At the r2SCAN on HSE06 geometries level, the Al_B-Al_B associate in h-BN in P6_3/mmc, No. 194 (at the measured lattice, charge +1, spin 1/2, about C2 symmetry, nucleus: B with 3 N at 1.41 to 1.43 Å, 1.41 Å from the atom with the most spin) (remark: in a test radical the isotropic part was over 25% off the all-electron value) shows an isotropic ¹¹B hyperfine coupling a of -25.7 MHz and an axial ¹¹B hyperfine coupling b (A∥ = a + 2b) of 2.96 MHz.